Simulation summary

ωB97M-V//ωB97X-D3(BJ) gives gaseous In(C5Me5) (name: (pentamethylcyclopentadienyl)indium) (remark: not checked against measurements) a vertical ionization potential of 7.34 eV and an IE_ad of 6.87 eV. r2SCAN+rVV10 predicts that the reaction O-[C6H11]* + HfCl4 → O-HfCl3* + [C6H11]Cl at a full inhibitor layer of 3-hexyne (bound by hexyne + H* → C6H11*; 2.5 per nm²) on amorphous HfO2 with 6.7 OH per nm² (1.19 nm² cell) (remark: not checked against measurements; from a constrained structure, not a true saddle; one patch of a glass that a learned potential made) has a saddle-point energy relative to the isolated reactants of 0.50 eV and an activation barrier relative to the adsorbed state of 2.06 eV. B2GP-PLYP-D3(BJ)//ωB97X-D3(BJ) gives the gas-phase dissociative ionization e⁻ + Mo(NtBu)2Br → Mo(NtBu)2 + Br⁺ + 2 e⁻ (remark: not checked against measurements; spin-contaminated; a ground state's spin is unsure) a thermochemical threshold E_th(0 K) of 15.94 eV. r2SCAN+rVV10//rev-vdW-DF2 predicts that the reaction RuO(tmm)* → RuO* + tmm* on Ru(10-11) (tmm: trimethylenemethane) (remark: the same calculation in rev-vdW-DF2 missed its lab check; DFT didn't follow the whole path) has an E_TS − E_IS, with the adsorbed reactant as initial state of 0.70 eV. transition-state theory on r2SCAN+rVV10 gives tetrakis(dimethylamido)hafnium adsorbed on a full inhibitor layer of butyltrihydroxysilane (bound by Si(nBu)(OH)3 + H* → SiC4H11O2* + H2O; 2.8 per nm²) on amorphous SiO2 with 4.1 OH/nm² (1.45 nm² cell) (remark: not checked against measurements; one patch of a glass that a learned potential made; the slab has a lower form; with estimated vibrations) an Arrhenius parameter E_a of molecular desorption at 250 °C of 1.28 eV, a log10(A_des / s⁻¹) for molecular desorption at 250 °C of 22.3, a log10(k_des/s⁻¹) for molecular desorption at 150 °C of 7.0, a log10(k_des/s⁻¹) for molecular desorption at 250 °C of 9.9 and a log10(k_des/s⁻¹) for molecular desorption at 350 °C of 11.9. rev-vdW-DF2 predicts that the CH2CCH adsorbate on Cu(111) (remark: this method missed its lab check) has a formation energy referenced to gas-phase CH4 and H2 of 4.44 eV. DFT-r2SCAN predicts that an In atom (bonded to 6 O at 2.11 to 2.25 Å) (the higher in coupling of 2 such) in amorphous In2O3 (defect-free, quenched sample 4) (remark: such values missed their lab check, which had only other elements; a learned potential made the glass) has a C_Q (e²qQ/h) of ¹¹⁵In of 182 MHz and a η (EFG) of 0.65. rev-vdW-DF2 on r2SCAN+rVV10 geometries gives one H2 molecule in amorphous Si42C10O64 cell representing H-free SiOC with 9 at.% C (remark: not checked against measurements; the glass is a bond-switching model) a solution energy at the most stable site (relative to the free gas, negative if bound, median of 5 cells) of -0.14 eV. RPBE-D3(0) on r2SCAN+rVV10 geometries gives an isolated O atom on suspended monolayer h-BN with one B monovacancy (remark: r2SCAN+rVV10 missed the one such barrier measured; a lower path may be missing; only between two bound sites, not for getting free; leaving the opening costs more; partly strain, at r2SCAN+rVV10's lattice constant) a penetration barrier through the sheet from the landing site of 0.52 eV. r2SCAN-D4/SMD//B3LYP-D4 with no outer waters predicts that the aqueous equilibrium [Fe(H2O)6]³⁺ + C4H4O5²⁻ ⇌ [Fe(C4H4O5)(H2O)4]⁺ + 2 H2O (ligand, in any protonation state: L-malate) (remark: the same calculation in ωB97M-V/SMD missed its lab check; the method's mean absolute error on like measurements is 8.8 log units) has a common logarithm of the equilibrium binding constant at 25 °C of 31.2. scalar-relativistic r2SCAN gives the isolated neutral He–Co diatomic system (lowest electronic state found, relative to the separate atoms) (remark: not checked against measurements) an interatomic potential at 0.05 Å of 10722.4 eV, an interatomic potential at 0.07 Å of 6760.0 eV, an interatomic potential at 0.1 Å of 3984.9 eV, an interatomic potential at 0.125 Å of 2802.0 eV, an interatomic potential at 0.15 Å of 2067.8 eV and an interatomic potential at 0.2 Å of 1218.4 eV. transition-state theory on rev-vdW-DF2//r2SCAN+rVV10 predicts that the reaction C6H6N* + H* → aniline at a full inhibitor layer of aniline (bound by aniline + OH* → C6H6N* + H2O; 4.3 per nm²) on amorphous InGaZnO4 with 6.9 OH/nm² (1.16 nm² cell) (remark: r2SCAN+rVV10 missed its lab check on layers' densities and losses; one patch of a glass that a learned potential made; the slab has a lower form) has an Arrhenius activation energy for the forward reaction (250 °C) of 1.36 eV, a log10 of the forward rate constant in s⁻¹ at 250 °C of 0.4, a log10 of the reverse rate constant in s⁻¹ at 250 °C of 5.8, an activation energy from the local Arrhenius slope for gaseous product desorption at 250 °C of 0.71 eV and a log10[k_des(product) (s⁻¹)] at 250 °C of 11.2. DFT-r2SCAN predicts that an O vacancy in amorphous In-Ga-Zn oxide (In:Ga:Zn = 1:4:1) (174-atom sample no. 1, Fermi level at the conduction band minimum, against ½O2) (remark: a learned potential made the glass; not checked against measurements; corrected for the glass's own relaxation) has a formation energy of the most favorable site in the 0 charge state of 3.07 eV. HSE06 on r2SCAN geometries predicts that an In atom (neighbours O at 2.05, 2.14, 2.17, 2.23 and 2.42 Å; H at 2.12 Å; nearest metal Zn at 3.03 Å; 2.12 Å from the defect) at an O vacancy holding two H (charge +1; as two H on metals; the missing O was bonded to 2 In and 1 Zn; nearest metals Zn at 1.8 Å, In at 2.1 Å, In at 2.2 Å, In at 3.2 Å and In at 3.4 Å) in amorphous In-Zn oxide (In:Zn = 1:1) (remark: a learned potential made the glass; the structure isn't a minimum in HSE06; this form is never the stable one in HSE06) has a s-orbital spin population in the atom's PAW sphere of -0.002 electrons, a n_p↑ − n_p↓ within the atomic PAW sphere of 0.000 electrons and a d-orbital spin population in the atom's PAW sphere of 0.002 electrons. DFT-r2SCAN gives a N substitutional on C adjacent to a N substitutional on C in 4H-SiC (4H polytype, charge 0, Cs symmetry, atom: the defect's N with the longer distance to its nearest Si, with 4 Si as neighbours) a single-atom spring constant k_max along the stiffest direction with all other atoms clamped of 23.1 eV/Å², an on-site force constant along the intermediate principal axis (all other atoms fixed) of 19.9 eV/Å² and a minimum principal value of the onsite force-constant tensor Φ_ii (all other atoms clamped) of 10.8 eV/Å². PW6B95-D3(BJ)//ωB97X-D3(BJ) gives the reactant complex of the gas-phase reaction MoO2Br2 + Si(OH)2(OSiH3)2 → MoO2(OSi(OH)(OSiH3)2)Br + HBr (singlet; second reactant: a molecular model of a geminal silanol; surface modeled: silica) (remark: not checked against measurements) an enthalpy relative to the separated reactants at 298 K of -45.1 kJ/mol. DFT-r2SCAN predicts that an In atom (neighbours O at 2.08, 2.13, 2.14, 2.14 and 2.16 Å; nearest metal Ga at 3.12 Å; 4.3 Å from the defect) at an O vacancy (charge +1; the missing O was bonded to 1 In and 2 Ga; nearest metals Ga at 1.6 Å, Ga at 2.0 Å, In at 2.5 Å, Zn at 3.4 Å and Zn at 3.5 Å) in amorphous phase of In-Ga-Zn-O with 2:1:2 cation stoichiometry (remark: not checked against measurements; a learned potential made the glass; the structure isn't a minimum in HSE06; it may ionize in a larger cell; this method's Ga and In couplings were 30 to 70% too small in two measured radicals; the isotropic part lacks core polarization; this form is never the stable one in HSE06) has an isotropic ¹¹⁵In HFCC of 84.7 MHz, a smallest-magnitude principal value of the ¹¹⁵In hyperfine tensor of 83.2 MHz, a principal ¹¹⁵In hyperfine coupling constant of intermediate magnitude of 83.6 MHz and a ¹¹⁵In HFCC (largest-magnitude principal component) of 87.4 MHz. DFT-r2SCAN gives an O atom (bonded to 3 In and 1 Zn; 3.01 Å from the defect) at an O vacancy (charge 0; the missing O was bonded to 3 In; nearest metals In at 1.5 Å, In at 1.9 Å, In at 2.6 Å, In at 3.0 Å and In at 3.5 Å) in amorphous phase of In-Ga-Zn-O with 10:1:1 cation stoichiometry (remark: such values missed their lab check; a learned potential made the glass) a ¹⁷O quadrupole coupling C_Q (eQV_zz/h) of -1.84 MHz and a η (EFG) of 0.68. DD-r2SCAN gives Pt on Hf's site in HfZrO4 (space group Pc) (net spin 1 μB at charge -3 and 0 μB at charge -4) (remark: it has rearranged away from the named sites; one charge is never the lowest (negative U); the host also self-traps holes; such values missed their lab check) a vertical emission energy for radiative hole capture at charge state -4 of 2.57 eV and a vertical photoionization energy for hole emission from charge state -3 of 5.73 eV. RPBE on r2SCAN+rVV10 geometries predicts that one vanadium atom on free-standing monolayer 1H-WSe2 with one tungsten vacancy (remark: not checked against measurements; leaving the opening costs more) has a through-sheet diffusion barrier from the deepest site of 6.13 eV. ωB97M-V//r2SCAN+rVV10 with a CCSD(T) cluster correction gives the reaction H(g) + H* → H2(g) (abstraction by a radical) at a surface C atom on H-covered diamond(001)-2×1 (1.01 nm² cell) (remark: not checked against measurements) a ΔE_ads before reaction (negative if bound) of 0.04 eV, a reaction energy with both reactants and products at infinite separation of 0.10 eV, an E(adsorbed products) − E(separated reactants), before desorption of 0.02 eV and an E_des of the gaseous product of 0.07 eV. rev-vdW-DF2 with HSE06 band edges gives a Ni substitutional on B in BN (space group F-43m) (with the pure elements as reservoirs) (remark: not converged with the cell's size; not checked against measurements) a midgap formation energy of 7.35 eV and a most stable charge state with the Fermi level at midgap of 0.00 e. r2SCAN+rVV10 with PBEsol's Born charges and ε∞ gives perovskite SrTiO3 ((110) film at +0.5% biaxial strain, space group P1, pseudocubic axes a ≤ b, single domain at 0 K and fixed strain) (remark: this method missed its lab check; functionals disagree on how polar it is; seems to include a switch that may be irreversible; the cell is polar, so this may be a frozen ferroelectric's response; its symmetry isn't settled; omits the quantum motion that keeps real SrTiO3 non-polar) an out-of-plane differential permittivity averaged over fields from −1 to +1 MV/cm of 275, an out-of-plane ΔP at 1 MV/cm (stiffer polarity) of 13.96 μC cm⁻² and an energy-storage density W at 1 MV/cm normal to the film in the stiffer sense of 5.27 J/cm³. optB88-vdW//PBE0-D3(BJ) predicts that the gas-phase reaction CH2CCHC(CH2)OH → CH2C(OH)CHCCH + H (remark: not checked against measurements) has a ΔH_rxn at 298 K of 344.0 kJ/mol. DFT-HSE06 gives a F substitutional on N in wurtzite GaN (charge +1, spin 1/2, about Cs symmetry, nucleus: N with 4 Ga at 1.91 to 1.97 Å, 3.77 Å from the atom with the most spin, mean of 2 alike) (remark: this charge is never the stable one) a N_p↑ − N_p↓ in the atom's PAW sphere of 0.009 electrons. ωB97X-D3(BJ) predicts that an intermediate of the gas-phase protolysis Ru(EtCp)(dmpd) + HCl → Ru(EtCp)Cl + Hdmpd (singlet, whose only reacting bonds are the old Ru-C and the new H-C; Hdmpd: 2,4-dimethyl-1,3-pentadiene, dmpd: 2,4-dimethylpentadienyl) has a S − S(separated reactants) at 298 K and 1 bar of -144.2 J/(mol K), a Ru–H bond length (additional bond between the reactants) of 1.86 Å, a MBO(Ru–H) for the additional bond between reactants 1 and 2 of 0.23 and a net charge of the first reactant fragment from Hirshfeld population analysis of 0.55 e. r2SCAN + Kubo-Greenwood on PBEsol geometries predicts that randomly placed H atoms on N sites in Mo2N (space group I41/amd) (12.0 per 100 lattice sites, or 36% of the N sites, atoms at rest, averaged over directions) (remark: not checked against measurements; the perfect host distorts too; even the perfect host changes shape in PBEsol, so it may not keep this structure) has a ρ_res of 73.8 micro-ohm cm and a concentration-normalised residual resistivity of the defects of 6.2 μΩ cm per % of sites. r2SCAN+rVV10 gives a shorted capacitor of polar (Pca21) Hf0.5Zr0.5O2 (001) between Ti-ended TiN(111) electrodes (8 cation planes thick, ordered alloy, at -2% biaxial strain, rock-salt TiN strained to fit the film, abrupt single-domain model, polarization counted from cubic fluorite, planes counted from the interface that the polarization points away from) (remark: not checked against measurements) a N(E_F) in cation plane 7 of 0.066 per eV per cation and a N(E_F) in cation plane 8 of 0.28 per eV per cation. ωB97M-V/C-PCM//B3LYP-D4 gives Si–Sn bond cleavage in Si(OH)3-SnH3 (a cluster model of SiGeSn) by OH⁻ in aqueous solution (3 further explicit waters, etchant at 1 mol/L, associative path) (remark: this method missed its lab check; the change with temperature is unreliable) a common logarithm of the transition-state theory (TST) rate per bond per second in 1 molar etchant at 80 °C of 5.3. DFT-r2SCAN predicts that Al2O3/GaN(0001) interface with a nearby oxygen vacancy (4.7 Å into the amorphous Al2O3 from interface 2, the N face, (000-1), of GaN against Al2O3, total charge +1, reaction: H in the O vacancy → the vacancy + H on a nearby anion) (remark: one path at one site in one model; only H's modes are counted; not checked against measurements) has a zero-point energy contribution to the forward reaction barrier for hydrogen (¹H) of -0.023 eV, a forward-barrier shift from zero-point motion with deuterium of -0.016 eV, a ZPE correction to the reverse activation energy (H) of -0.148 eV, a zero-point energy correction to the reverse barrier for deuterium of -0.105 eV, a change in reaction energy due to zero-point energy, for hydrogen of 0.125 eV and a difference in zero-point energy between products and reactants, with deuterium of 0.089 eV. r2SCAN+rVV10//rev-vdW-DF2 predicts that the reaction Ta(CH3CH(CH2)CH3)F4* + H* → TaF4* + CH3CH(CH3)CH3* on Al-terminated Al3Ta(110) (remark: this method puts whole depositions too far uphill) has a reaction energy E_rxn, non-interacting separate adsorbates of -0.62 eV. r2SCAN + transition-state theory gives a-In-Ga-O (In:Ga = 1:2) containing an H_i defect (180-atom sample no. 8) (remark: a learned potential made the glass; not checked against measurements) a H/D diffusivity ratio, D_H/D_D, at 100 °C of 1.9, a H/D diffusivity ratio, D_H/D_D, at 200 °C of 1.7, a H/D diffusivity ratio, D_H/D_D, at 300 °C of 1.6 and a H/D diffusivity ratio, D_H/D_D, at 400 °C of 1.5.